Calculated properties

Crystal  Case  Theory  Remark  Result
wurtzite AlN with Sc on 50% of the cation sites, with the dopants filling whole columns along c  stress-free, Al24Sc24N48 cell, uniform polarization reversal through the layered hexagonal structure  DFT (PBEsol)  not checked against measurements  energy of the reversed state relative to the start, with the dopants left in place -0.1 meV per formula unit
Pca2₁ HfO$_{2}$:N (3.12% anion-site substitution, 1.56% of O sites vacant for charge compensation)  unclamped Hf$_{32}$O$_{61}$N$_{2}$ supercell, homogeneous polarization inversion that interconverts the polar and nonpolar layers  DFT-LDA  not checked against measurements  energy of the reversed state relative to the start, with the dopants left in place 34.6 meV per formula unit; spontaneous polarization (half the charge switched along c) 54.7 μC/cm²
polar orthorhombic (Pca21) ZrO2 with Sc on 6.25% of the cation sites and compensating vacancies on 1.56% of the O sites  (001) film at +3% biaxial strain, one quasi-random Zr30Sc2O63 cell, uniform polarization reversal through the tetragonal structure  DFT (PBEsol)  not checked against measurements; the tetragonal structure is no minimum here, so the path may pass by others  energy of the reversed state relative to the start, with the dopants left in place 5.2 meV per formula unit; spontaneous polarization (half the charge switched along c) 38.6 μC/cm²
polar orthorhombic (Pca21) ZrO$_{2}$ with Lu on 3.12% of the cation sites and Nb on 3.12% of the cation sites  stress-free boundary conditions, one quasirandom Zr$_{30}$LuNbO$_{64}$ simulation cell, whole-cell polarization switching that swaps polar and spacer layers  DFT-LDA  not checked against measurements  energy of the reversed state relative to the start, with the dopants left in place 0.0 meV per formula unit; spontaneous polarization (half the charge switched along c) 56.5 μC/cm²
polar orthorhombic (Pca21) Hf$_{0.5}$Zr$_{0.5}$O$_{2}$ with Gd on 6.25% of the cation sites and Ta on 6.25% of the cation sites  zero stress, one Hf$_{14}$Zr$_{14}$Gd$_{2}$Ta$_{2}$O$_{64}$ SQS supercell, coherent switching path through the t-phase  DFT-LDA  not checked against measurements  energy of the reversed state relative to the start, with the dopants left in place -4.6 meV per formula unit; spontaneous polarization (half the charge switched along c) 55.8 μC/cm²
polar orthorhombic (Pca21) ZrO$_{2}$ with Ga on 6.25% of the cation sites and Nb on 6.25% of the cation sites  stress-free boundary conditions, one quasirandom Zr$_{28}$Ga$_{2}$Nb$_{2}$O$_{64}$ simulation cell, whole-cell polarization switching that swaps polar and spacer layers  DFT-LDA  not checked against measurements  energy of the reversed state relative to the start, with the dopants left in place 8.7 meV per formula unit; spontaneous polarization (half the charge switched along c) 52.4 μC/cm²
polar orthorhombic (Pca21) ZrO2 with Sc on 12.5% of the cation sites and Nb on 12.5% of the cation sites  stress-free, one quasi-random Zr24Sc4Nb4O64 cell, uniform polarization reversal with the polar and spacer layers swapping roles  DFT-LDA  not checked against measurements  energy of the reversed state relative to the start, with the dopants left in place 2.6 meV per formula unit; spontaneous polarization (half the charge switched along c) 57.8 μC/cm²
polar orthorhombic (Pca21) HfO$_{2}$ with 12.5% Ce on the cation sites, the dopants filling adjacent cation planes in turn, normal to the b axis  unclamped Hf$_{28}$Ce$_{4}$O$_{64}$ supercell, homogeneous polarization inversion that interconverts the polar and nonpolar layers  r2SCAN+rVV10  not checked against measurements  energy of the reversed state relative to the start, with the dopants left in place 0.0 meV per formula unit; spontaneous polarization (half the charge switched along c) 48.2 μC/cm²
polar orthorhombic (Pca21) ZrO2 with In on 3.12% of the cation sites and Ta on 3.12% of the cation sites  stress-free, one quasi-random Zr30InTaO64 cell, uniform polarization reversal with the polar and spacer layers swapping roles  r2SCAN meta-GGA  not checked against measurements  energy of the reversed state relative to the start, with the dopants left in place -0.4 meV per formula unit; spontaneous polarization (half the charge switched along c) 51.3 μC/cm²
polar orthorhombic (Pca21) Hf$_{0.5}$Zr$_{0.5}$O$_{2}$ with Sc on 12.5% of the cation sites and Ta on 12.5% of the cation sites  stress-free boundary conditions, one quasirandom Hf$_{12}$Zr$_{12}$Sc$_{4}$Ta$_{4}$O$_{64}$ simulation cell, whole-cell polarization switching that swaps polar and spacer layers  DFT (PBEsol)  not checked against measurements  energy of the reversed state relative to the start, with the dopants left in place 1.3 meV per formula unit; spontaneous polarization (half the charge switched along c) 55.0 μC/cm²
polar orthorhombic (Pca21) ZrO2 with Gd on 6.25% of the cation sites and Ta on 6.25% of the cation sites  stress-free, one quasi-random Zr28Gd2Ta2O64 cell, uniform polarization reversal through the tetragonal structure  r2SCAN meta-GGA  not checked against measurements  energy of the reversed state relative to the start, with the dopants left in place -4.3 meV per formula unit; spontaneous polarization (half the charge switched along c) 50.6 μC/cm²
polar orthorhombic (Pca21) HfO2 with Al on 6.25% of the cation sites, Si on 3.12% of the cation sites and compensating vacancies on 1.56% of the O sites  stress-free, one quasi-random Hf29Al2SiO63 cell, uniform polarization reversal with the polar and spacer layers swapping roles  DFT-LDA  not checked against measurements  energy of the reversed state relative to the start, with the dopants left in place 23.4 meV per formula unit; spontaneous polarization (half the charge switched along c) 40.9 μC/cm²